Simulation summary

MoTaSnS6 (Cm, #8)
functional: rev-vdW-DF2
theoretical band gap E_g: 0.00 eV

Nb2Cu3Ir (P63/mmc)
functional: MACE-MPA-0 (machine-learned potential)
formation enthalpy: -0.08 eV/atom